r²SCAN+rVV10 with HSE06 band edges predicts that ScPtSb(110) (F-43m) covered by SrTl(110) (Pm-3m) (remark: this method failed a lab check: a barrier's change between two metals on one substrate) has an electron barrier height of 0.85 eV and a hole barrier height of -0.08 eV. r²SCAN with hybrid band edges predicts that amorphous Er0.6Si0.4O1.7 on a GaN substrate (remark: a learned potential made the glass; this method failed a lab check: barrier for electrons; 4f levels left out) has an electron tunneling barrier of 2.64 eV.